B at the coincidence interface of Mo(001) with TiN(001), substituting for Mo 1.8 Å from the interface plane, one solute atom per 0.79 nm², matched at 8:9 surface cells, rotated by 45°, TiN strained by -0.7% and -0.7% / DFT-r2SCAN (remark: not checked against measurements; an idealized interface, with no sites tried inside the TiN) / segregation energy with respect to the interstitial solute in bulk Mo (negative if bound) -2.96 eV
amorphous SiO2 with 4.1 OH per 100 Å² of surface, reaction Mo(CO)6 → Mo(CO)5* + CO at a full inhibitor layer of methanesulfonic acid (bound by MeSO3H + OH* → CH3SO3* + H2O; 3.4 per nm²), less one molecule per cell,, 1.45 nm² slab cell, gas phase at 10 Pa / transition-state theory on rev-vdW-DF2//r2SCAN+rVV10 (remark: not checked against measurements; one patch of a glass that a learned potential made; the slab has a lower form; with estimated vibrations) / base-10 logarithm of the per-site net rate in s⁻¹ at 150 °C, assuming no competing reactions -9.4 / base-10 logarithm of the per-site net rate in s⁻¹ at 250 °C, assuming no competing reactions -7.4 / base-10 logarithm of the per-site net rate in s⁻¹ at 350 °C, assuming no competing reactions -6.1
interstitial nitrogen just below the Ni/Si-terminated (111) surface of NiSi, axes b < a < c, the most weakly bound atom of an adsorbed layer of 10.4 N atoms/nm² (8 per cell), with the others left on the surface, most stable site up to 2.15 Å deep / rev-vdW-DF2 (remark: a whole plane shifted sideways, so it may depend on the slab's size; metastable, as a structure with a displaced host atom lies lower) / height h of N above the top atoms of the bare surface -1.25 angstrom / shortest N–Si distance 1.78 angstrom / shortest N–Ni distance 1.92 angstrom / minimum separation between this N and the remaining N adatoms 2.63 angstrom / partial charge on N from Bader analysis -1.77 e
Si (Fd-3m), In_Si at the extrinsic Frank partial, Burgers vector 1/3⟨111⟩, line along ⟨110⟩, fault plane (111), core structure: 5/7 ring, with every atom fourfold, one defect per 15.4 Å of line / DFT-r2SCAN (remark: this method missed its lab check) / Eb to the dislocation (q = -1, Eb > 0 attractive) 1.00 eV / Eb to the dislocation (q = 0, Eb > 0 attractive) 1.28 eV